The band of the Si-H stretch of SiH bonded to Ge and two Si (one mode per cell) at the reacting site after the step H* + H* → H2(g) (with one atom from each of two neighbouring top atoms that aren't dimerised (SiH-H and GeH-H); each site atom also has an outer H) on Si(001)-(2×1) surface covered with adsorbed hydrogen (in-plane cell area of 2.4 nm²) was studied in r2SCAN+rVV10 (remark: not checked against measurements; this method's intensities are noisy on Si and Ge, and weak ones by twofold or more; the product may have lower forms), where its infrared band strength per cell for out-of-plane polarisation equals 18 km/mol. Within DFT (PBEsol), the band of the O-H stretch of hydrogen-bonded OH bonded to Si (the lower in wavenumber of 2 such; one mode per cell) at the reacting site after the step O-H* + SiMe2(NMe2)2 → O-SiMe(NMe2)2* + CH4 on Q³ α-cristobalite SiO2(101) surface (4.9 SiOH nm⁻²) (in-plane cell area of 1.6 nm²) (remark: not checked against measurements; the product may have lower forms) is found to have an infrared band strength per cell for out-of-plane polarisation of 1300 km/mol. Within r2SCAN+rVV10, the band of the symmetric C-H stretch of CH3 bonded to N (4 modes per cell) at the reacting site after the step N-H* + Hf(NMe2)4 → N-Hf(NMe2)3* + HNMe2 on β-Si3N4(0001) with 6.0 NH2/nm² and 6.0 NH/nm² (in-plane cell area of 1.5 nm²) (remark: not checked against measurements; the product may have lower forms) is found to have an infrared band strength per cell for out-of-plane polarisation of 79 km/mol. The band of the Al-O stretch of OH bonded to two Al (mixed with the motion of the slab's own bonds; 3 modes per cell) at the reacting site after the step O-H* + HfI4 → O-HfI3* + HI on hydroxylated α-Al2O3(0001) with a bridging OH density of 15.3 nm⁻² (in-plane cell area of 1.4 nm²) was studied in rev-vdW-DF2 (remark: not checked against measurements; the product may have lower forms; less sure, as it couples to atoms that were held), where its infrared band strength per cell for out-of-plane polarisation equals 21 km/mol. The band of the bend of OH bonded to Ge (the lower in wavenumber of 2 such; one mode per cell) at the reacting site after the step O-H* + HfCl4 → O-HfCl3* + HCl on fully passivated Ge(100)-2×1 with one OH on each dimer atom along one side of the row and one H on each along the other (in-plane cell area of 1.3 nm²) was studied in rev-vdW-DF2 (remark: not checked against measurements; the product may have lower forms), where its infrared band strength per cell for out-of-plane polarisation equals 14 km/mol.